First-principles data

With DD-PBE0 on HSE06 geometries, we obtain for a Te dopant on an O site in monoclinic Ga$_{2}$O$_{3}$ (charge +1, spin 1/2, on the O site with 3 Ga at a mean 1.91 Å, about Cs symmetry, nucleus: O with 3 Ga at 1.87 to 1.97 Å, 2.74 Å from the atom with the most spin, mean of 2 alike) (remark: this charge is never the stable one) an a$_{iso}$(¹⁷O) of -52.3 MHz, an A$_{dip}$(¹⁷O) (A∥ = A$_{iso}$ + 2A_dip) of -15.5 MHz, a ¹⁷O quadrupole coupling constant of 4.93 MHz and a spin-up minus spin-down electron count in the atom's Voronoi cell of 0.099 electrons.